Calculated properties

compound; symmetry; method; G_Hill [GPa]; Young's modulus (Voigt–Reuss–Hill average) [GPa]; elastic constant C11 [GPa]; elastic constant C12 [GPa]; elastic constant C13 [GPa]
SnSiO4; I-4; GGA-PBEsol; 13.11; 32.04; 45.83; -6.17; 15.39